DFT results

We ran r2SCAN on Al2BNi6 in Fm-3m and found that its interband ε2 (3 eV) is 8.4 and its interband ε2 (5 eV) is 7.0.
When CuHfNiRh in Pmmm is calculated with r2SCAN, the interband ε2 (3 eV) is 23 and the interband ε2 (5 eV) is 9.0.
When CsRb2Te2 in Cmcm is calculated with r2SCAN+rVV10, the interband ε2 (0.5 eV) is 0.00, the interband ε2 (0.75 eV) is 0.00, the interband ε2 (1 eV) is 0.00, the interband ε2 (1.25 eV) is 0.00, the interband ε2 (1.5 eV) is 0.00 and the interband ε2 (2 eV) is 0.14.
We ran r2SCAN on ThWB4 in Cmmm and found that its interband ε2 (3 eV) is 14 and its interband ε2 (5 eV) is 13.
We ran r2SCAN on TiTaFeRu in F-43m and found that its interband ε2 (0.5 eV) is 70, its interband ε2 (0.75 eV) is 50, its interband ε2 (1 eV) is 34, its interband ε2 (1.25 eV) is 25, its interband ε2 (1.5 eV) is 27 and its interband ε2 (2 eV) is 31.
When AlCa in I4/mmm is calculated with r2SCAN, the interband ε2 (0.5 eV) is 23, the interband ε2 (0.75 eV) is 22, the interband ε2 (1 eV) is 29, the interband ε2 (1.25 eV) is 35, the interband ε2 (1.5 eV) is 34 and the interband ε2 (2 eV) is 17.
We ran r2SCAN on CaCu2P2 in P4/nmm and found that its interband ε2 (0.5 eV) is 43, its interband ε2 (0.75 eV) is 19, its interband ε2 (1 eV) is 14, its interband ε2 (1.25 eV) is 8.7, its interband ε2 (1.5 eV) is 5.4 and its interband ε2 (2 eV) is 4.0.
We ran r2SCAN on Y2Cu2B2CN in P4mm and found that its interband ε2 (0.5 eV) is 39, its interband ε2 (0.75 eV) is 23, its interband ε2 (1 eV) is 20, its interband ε2 (1.25 eV) is 23, its interband ε2 (1.5 eV) is 21 and its interband ε2 (2 eV) is 11.